DFT results

Compound	Symmetry	System	Functional	Remark	Quadrupole coupling eQVzz/h of ⁷³Ge [MHz]	Net spin on the atom (in its Voronoi cell) [electrons]
quartz-type GeO$_{2}$	-	B$_{Ge}$, charge +1, spin 1, about C1 symmetry, nucleus: Ge with 4 O at 1.72 to 1.83 Å, 4.13 Å from the atom with the most spin	DD-PBE0 on HSE06 geometries	a lower, rearranged state exists	-44.2	-0.008
alpha-quartz SiO2	P3221	C on O's site next to Ge on Si's site, charge 0, spin 1, about C1 symmetry, nucleus: Ge with 3 O at 1.73 to 1.74 Å and 1 C at 1.85 Å, part of the defect, 1.85 Å from the atom with the most spin	PBEsol on HSE06 geometries	-	36.4	0.040